{"compound": "Ca₆GeO₂Si", "space_group": "Fm-3m", "method": "BEEF-vdW", "remark": "doubtful: the cell and its end members may not have kept one structure", "energy of mixing from Ca3GeO and Ca3SiO in the Pm-3m structure [meV/atom]": 0.275}